Al(CH3)3I on η2-CuAl(001) with mixed Al/Cu termination (cell axes ordered b < c < a) was studied in rev-vdW-DF2, where its minimum adsorbate–surface C–Al distance equals 2.08 Å, its minimum adsorbate–surface I–Al distance equals 2.87 Å, its max. Al-C bond length (adsorbate) equals 2.23 Å and its r(Al–I) within the adsorbate equals 2.71 Å. Within rev-vdW-DF2, CH3C(CH2)NCCH3 adsorbed on Al/Cu-terminated θ-CuAl2(101) is found to have a minimum adsorbate–surface C–Al distance of 2.04 Å, a minimum adsorbate–surface N–Al distance of 1.96 Å, a minimum adsorbate–surface C–Cu distance of 2.02 Å, a r_max(C–C), adsorbate-internal bonds of 1.52 Å and a max. C-N bond length (adsorbate) of 1.44 Å. Within rev-vdW-DF2, surface-bound CH3CCH2N(CH3)CH3 on aluminum-terminated NiAl(100) is found to have a minimum adsorbate–surface C–Al distance of 2.06 Å, a minimum adsorbate–surface N–Al distance of 2.12 Å, a r_max(C–C), adsorbate-internal bonds of 1.53 Å and a max. C-N bond length (adsorbate) of 1.52 Å.